Computed values

rhombohedral NiSnS<sub>2</sub>Br<sub>2</sub> (R-3m, rhombohedral) by r2SCAN+rVV10 → separation ΔE between the top valence band and the next lower band at the hole band edge 0.00 eV, minimum energy separation to the next conduction band for states near the CBM 0.61 eV, minimum splitting between the top two valence bands near the VBM 0.00 eV
trigonal Cd<sub>2</sub>SeCl<sub>2</sub> (P3m1, trigonal) by r2SCAN+rVV10 → separation ΔE between the top valence band and the next lower band at the hole band edge 0.00 eV, minimum energy separation to the next conduction band for states near the CBM 2.66 eV, minimum splitting between the top two valence bands near the VBM 0.00 eV, energy separation between the CBM and the opposite-spin conduction band edge 0.00 eV, energy separation between the VBM and the opposite-spin valence band edge 0.00 eV, mean in-plane effective mass of electrons m<sub>e</sub>* 0.24 m_0
orthorhombic In<sub>2</sub>AsSeI (Pmn2<sub>1</sub>, orthorhombic) by r2SCAN+rVV10 → separation ΔE between the top valence band and the next lower band at the hole band edge 0.32 eV, minimum energy separation to the next conduction band for states near the CBM 1.07 eV, minimum splitting between the top two valence bands near the VBM 0.22 eV
cadmium dolomite (MgCd(CO<sub>3</sub>)<sub>2</sub>) by DFT-r2SCAN → separation ΔE between the top valence band and the next lower band at the hole band edge 0.43 eV, minimum vertical separation between the two lowest conduction bands near the CBM 1.19 eV, minimum splitting between the top two valence bands near the VBM 0.02 eV
tetragonal vanadia (V<sub>2</sub>O<sub>5</sub>) (P4/nmm, tetragonal) by r2SCAN+rVV10 → separation ΔE between the top valence band and the next lower band at the hole band edge 1.24 eV, minimum energy separation to the next conduction band for states near the CBM 0.91 eV, minimum splitting between the top two valence bands near the VBM 0.86 eV, mean in-plane effective mass of electrons m<sub>e</sub>* 1.04 m_0
RbMn2PSe (I4mm) by r2SCAN+rVV10 → separation ΔE between the top valence band and the next lower band at the hole band edge 0.79 eV, minimum energy separation to the next conduction band for states near the CBM 0.11 eV, minimum splitting between the top two valence bands near the VBM 0.35 eV
HfZrSe2S4 (Pm) by r2SCAN+rVV10 → separation ΔE between the top valence band and the next lower band at the hole band edge 0.34 eV, minimum energy separation to the next conduction band for states near the CBM 0.71 eV, minimum splitting between the top two valence bands near the VBM 0.31 eV, mean in-plane effective mass of electrons m<sub>e</sub>* 0.19 m_0
α-zirconium nitride iodide (Pmmn, orthorhombic) by DFT-r2SCAN → separation ΔE between the top valence band and the next lower band at the hole band edge 0.24 eV, minimum energy separation to the next conduction band for states near the CBM 1.68 eV, minimum splitting between the top two valence bands near the VBM 0.16 eV, limited electron density-of-states effective mass (r2SCAN) 0.43 m_0
trigonal Ba<sub>3</sub>In<sub>2</sub>WO<sub>9</sub> (P-3m1, trigonal) by a calculation of effective masses (r2SCAN on HSE06's structure, without spin-orbit coupling) → separation ΔE between the top valence band and the next lower band at the hole band edge 0.00 eV, minimum energy separation to the next conduction band for states near the CBM 0.09 eV, minimum splitting between the top two valence bands near the VBM 0.00 eV
orthorhombic KSr<sub>2</sub>Ta<sub>3</sub>O<sub>10</sub> (Amm2, orthorhombic) by a calculation of effective masses (r2SCAN on HSE06's structure, without spin-orbit coupling) → separation ΔE between the top valence band and the next lower band at the hole band edge 0.01 eV, minimum energy separation to the next conduction band for states near the CBM 0.52 eV, minimum splitting between the top two valence bands near the VBM 0.00 eV
trigonal InSiHS (P-3m1, trigonal) by r2SCAN+rVV10 → separation ΔE between the top valence band and the next lower band at the hole band edge 0.00 eV, minimum energy separation to the next conduction band for states near the CBM 1.33 eV, minimum splitting between the top two valence bands near the VBM 0.00 eV, energy separation between the CBM and the opposite-spin conduction band edge 0.00 eV, energy separation between the VBM and the opposite-spin valence band edge 0.00 eV, avg. intralayer hole eff. mass 0.34 m_0